{"compound": "bilayer ZnAl2S4", "method": "r2SCAN+rVV10", "normal stiffness [GPa/nm]": 47.3, "k_s [GPa/nm]": 12.1, "vdW gap between facing atomic planes [Å]": 3.133}